Calculated properties

In the lab, CoFe (Pm-3m) shows a saturation moment per atom of 2.35 μB (CuZn type, 0 K, ordered state). According to DFT (PBE), B2 CoFe in Pm-3m has a net magnetization of 2.27 Bohr magnetons per atom.

At the r2SCAN meta-GGA level, a nanosheet of BiScSeTe2 (remark: doubtful: the k-points may have missed a band edge, or a crossing of bands) shows an E_vac − E_VBM of 5.55 eV.

According to HSE06@PBE, ordered Sn0.25Si0.75O2 in Immm, No. 71 (under biaxial strain of -2% in the (001) plane) has a calculated band gap of 5.78 eV.

At the DFT (PBE) level, Hf2Ta5C7 in I4/mmm, No. 139 (+1% strain applied along the [110] axis) shows a lattice constant a of 3.214 Å, a unit-cell edge length c of 31.55 Å, a calculated density of 13.72 g/cm^3, an avg. NN distance r_NN of 2.240 Å, a minimum first-shell distance around Hf of 2.259 Å and a longest Hf bond length in the first coordination shell of 2.285 Å.

At the r2SCAN meta-GGA level, WMo2VS8 in Imm2, No. 44 (sheared by +1.5% between the [001] and [010] axes) shows a calculated band gap of 0.00 eV.

At the DFT (PBE) level, Zr2HfCN2 in P3m1, No. 156 (in the unit cell of Ti2HfCN2) shows an average DOS within approximately ±0.2 eV of the Fermi level of 0.250 states/eV per atom.

At the DFT (PBEsol) level, a nanosheet of ReSeTe shows an average DOS within approximately ±0.2 eV of the Fermi level of 0.900 states/eV per atom.

In the lab, unstrained AlF3 (R-3c) shows a band gap of 11.0 eV (approximate value). At the r2SCAN meta-GGA level, α-AlF3 (under biaxial strain of +3% in the (0001) plane) shows a calculated band gap of 8.51 eV.

At the PET-OMat-S (machine-learned potential) level, Hf3Ta3BC5 in Cm, No. 8 shows a V/N of 12.0 Å3/atom.

At the DFT (PBE) level, CaMnPb in Imm2, No. 44 shows a V/N of 25.6 Å3/atom.

According to PBE+rVV10L, Mo3CrN4 in P-3m1, No. 164 (+1.6% strain applied along the [1-100] axis) has an average DOS within approximately ±0.2 eV of the Fermi level of 0.575 states/eV per atom.

According to DFT-LDA, TiVCo2Si2 in P21/m, No. 11 (under biaxial strain of +1% in the (001) plane) (remark: doubtful: the average over energy may be far from the value at the Fermi level itself, and can even change the other way) has an average DOS within approximately ±0.4 eV of the Fermi level of 0.753 states/eV per atom.